Computed values

PBEsol+D3(BJ) gives In4Al2NSb2As3 (space group Pm) (remark: doubtful: it includes the strain energy of another functional's geometry) a ΔH_mix relative to In4Al2NSb5 (Pm) and In4Al2NAs5 (Pm) of 16.61 meV atom⁻¹.

r2SCAN+D4 predicts that Al2 As4 In4 N1 Sb1 (space group Pm) (remark: doubtful: it includes the strain energy of another functional's geometry) has a ΔH_mix relative to In4Al2NSb5 (Pm) and In4Al2NAs5 (Pm) of 22.35 meV atom⁻¹.